Simulation summary

When trigonal ZrTi2N3 in P-3m1 is calculated with GGA-PBE, the calculated bandgap energy is 0.00 eV.